First-principles data

With r2SCAN+rVV10, we obtain for Cl5 Cu2 K2 in Ima2 a NN Cu–Cl separation of 2.26 Å and a NN K–Cl separation of 3.00 Å.

Calculations on Al1 As2 Ni7 Te2 in I4/mmm with r²SCAN yield a C_abs/V of a small sphere in water (400–700 nm) of 20 μm²/μm³ and a C_abs/V of a small sphere in water (700–1350 nm) of 3.0 μm²/μm³.

Calculations on Sc4SiC2S in P-6m2 with r²SCAN yield an imaginary part of the interband dielectric function at 0.5 eV of 0.00, an imaginary part of the interband dielectric function at 0.75 eV of 0.16, an imaginary part of the interband dielectric function at 1 eV of 1.6, an imaginary part of the interband dielectric function at 1.25 eV of 11, an imaginary part of the interband dielectric function at 1.5 eV of 16 and an imaginary part of the interband dielectric function at 2 eV of 14.

With r²SCAN, we obtain for Mn2FeCo2IrAl2 in P-4m2 a 3d orbital population per Mn atom (occupied states) of 5.7, a DOS-weighted average of E − EF over occupied Mn 3d states of -2.64 eV, a 3d orbital population per Fe atom (occupied states) of 6.9, a DOS-weighted average of E − EF over occupied Fe 3d states of -2.40 eV, a 3d orbital population per Co atom (occupied states) of 7.9 and a DOS-weighted average of E − EF over occupied Co 3d states of -1.98 eV.

With r2SCAN+rVV10, we obtain for La1 Na3 Np2 Se6 in C2/m a formation energy from the elements of -1.83 eV/atom.

With r²SCAN, we obtain for As1 Co1 Cr1 in Pnma a saturation magnetisation μ_0M_s of 0.29 T and a DOS spin polarization at EF of 88 %.

With r²SCAN, we obtain for Fe3 N1 Ni2 in P4_132 a net magnetic moment μ of 1.57 μB/atom.

With r²SCAN, we obtain for La2Ni12P7 in P-6 a hyperbolic bandwidth of 0.00 eV and an interband ε2 averaged over 800–2500 nm of 41.

Calculations on Cs1 F6 Hg1 Ir1 in P312 with r²SCAN yield a NN Ir–F separation of 1.99 Å, a NN Hg–F separation of 2.36 Å and a NN Cs–F separation of 2.98 Å.

Calculations on ordered CaCuAs0.5P0.5 in P-6m2 with HSE yield a theoretical band gap Eg of 0.44 eV.

Calculations on Ca2Ni2Sn in C2/c with r²SCAN yield a hyperbolic bandwidth of 0.00 eV and an interband ε2 averaged over 800–2500 nm of 29.

Calculations on In1 Pd2 Sm2 in P4/mbm with r²SCAN yield an unscreened Drude ħω_p of 3.80 eV, a lowest principal unscreened plasma frequency of 3.61 eV, a position of the lowest plasmon resonance of 10.76 eV, a negative of the ratio of the real to the imaginary part of the permittivity at 633 nm of 0.06, an absorptance averaged over the solar spectrum in the opaque limit of 42 % and a visible light transmission (VLT) through a 10 nm film of 32 %.